Computed values

DFT-HSE06 gives DyBiOS2 (P4/nmm) (remark: 4f levels left out) a calculated band-gap energy of 1.1 eV.
vdW-DF3-opt2 predicts that RbRhAs (P4/nmm, #129) has a calculated band-gap energy of 0.0 eV.
DFT-PBEsol gives Sn2Sb12P7 (P-3) a volume per atom of 24 Å³ per atom.
DFT-r2SCAN gives Lu₂Y₂ThIn₃ (Cmcm, #63) (remark: the magnetic order is undecided) a maximum atomic magnetic moment μ_max of 0.06 Bohr magnetons, a magnetization of 0.02 T, an unsigned degree of spin polarisation at E_F of 17 % and a FM stabilisation energy against the most favourable competing order of 2 meV per magnetic atom.
r²SCAN+rVV10 gives Li2Mg4Hf9N14 (P-3m1) a width of the transparency window above the lowest plasmon of 0.00 eV, a width of the spectral range with hyperbolic behavior of 0.03 eV, a C* of 37, a lightness L* of 75, an a* (CIE 1976 L*a*b*) of -5 and a CIE b* of 36.
DFT-r2SCAN gives Ba(ClO₂)₂ (barium chlorite) (Imm2, #44) a heat of formation of -0.8 eV per atom. As measured, Ba(ClO2)2 (phase not stated) has a formation enthalpy of -662 kJ/mol (298.15 K).
r²SCAN+rVV10 gives Y₂SBr₂ (R3̄m, #166) a magnetic moment of 0.0 μ_B/atom.
r²SCAN+rVV10 gives ordered CoSeI₀.₅Cl₀.₅ (Pmm2, #25) a ρ_calc of 5.66 g/cm^3, an energy above the lowest-energy combination of other phases of 103 meV per atom, an atomization energy per atom of 3.43 eV per atom and a total DOS at the Fermi energy of 0.19 per eV per atom.
r²SCAN+rVV10 gives CaPoF₆ (R3̄, #148) a G-modulus of 12 GPa and a Young's modulus E of 29.4 GPa.
DFT-r2SCAN predicts that RbNaZn₃O₄ (Cm, #8) has a ρ_calc of 4.97 g/cm^3, an energy above the lowest-energy combination of other phases of 8 meV per atom and an atomization energy per atom of 3.53 eV per atom.
DFT-r2SCAN gives Sc2Ni2Sn (Immm) a r2SCAN resistivity of a square wire of width 8 nm at 300 K of 32.8 uOhm cm.
vdW-DF-cx predicts that Li₂TeCl₆ (P3̄1m, #162) has a volume per atom of 24 Å³ per atom.
DFT-r2SCAN predicts that kolbeckite (ScPO₄·2H₂O) has a magnetic moment of 0.0 μ_B/atom.
DFT-r2SCAN predicts that Sr₂GaHf₂N₅ (P3m1, #156) has a ρ_calc of 8.11 g/cm^3, an energy above the lowest-energy combination of other phases of 62 meV per atom and an atomization energy per atom of 5.67 eV per atom.
PBEsol, from the Fermi surface gives Li3SrGeN2 (P21/m) an average plasma frequency ω_p of 2.85 eV.
DFT-HSE06 gives TlICl (P2₁/c, #14) a calculated band-gap energy of 2.5 eV.
r²SCAN+rVV10 gives Sr₂GaNbO₆ (C2/m, #12) a heat of formation of -3.0 eV per atom.
DFT-r2SCAN gives K₃CdGa₈ (I4̄m2, #119) a magnetic moment of 0.0 μ_B/atom.
r²SCAN+rVV10 predicts that CsSn₅ (P6/mmm, #191) has a planar-surface α_s of 32 %, a −ε_1/ε_2 at 633 nm of 1.43, a 633 nm reflectivity of 68 %, a T_vis (daylight, 10 nm thick film) of 45 %, a reflectance difference between polarizations at 633 nm of 52 points and a second-largest principal plasma energy ħω_p as a fraction of the largest of 1.
DFT-r2SCAN predicts that LiPdH2 (I41/amd) has a volume per atom of 8 Å³ per atom.
Boltzmann transport at a constant relaxation time (r²SCAN's bands fitted to HSE06's, with spin-orbit coupling) predicts that cubic double perovskite strontium aluminum niobate (temperature: 600, bands: hse06, doping: 21) has an n-type Seebeck coefficient S (CRTA, n = 10²¹ cm⁻³, T = 600 K) of -162 uV/K, an electron conductivity effective mass at n = 10²¹ cm⁻³ and 600 K of 1.32 mₑ, a N_v*K* (n-type, n = 10²¹ cm⁻³, T = 600 K) of 4.2, an n-type PF_max (600 K, τ = 10 fs) of 56.0 μW/(cm K²), a best-axis power factor S²σ at optimal electron doping at 600 K for a relaxation time of 10 fs of 56.0 μW/(cm K²) and an n-type power factor anisotropy at 600 K (best-axis peak over worst-axis value at the same doping) of 1.0.
HSE06 with spin-orbit coupling gives AgHg₂Te₂I (Imm2, #44) a HSE06 Rashba coefficient α_R at the VBM of 1.37 eV Å, an overall uniaxial spin fraction at the conduction band minimum in HSE06 of 50 %, a difference between the minimum direct gap and the fundamental gap (HSE06+SOC) of 0.02 eV, a HSE06 overall share of valence-band-edge spins along a single axis of 51 % and a valence-band-edge valley splitting calculated with HSE06 of 0.000 meV.
DFT-r2SCAN gives CsWO3(OH) (P21) a heat of formation of -2.0 eV per atom.
DD-RSH-CAM with spin-orbit coupling gives BaCN2 (R-3m) a calculated band-gap energy of 5.5 eV.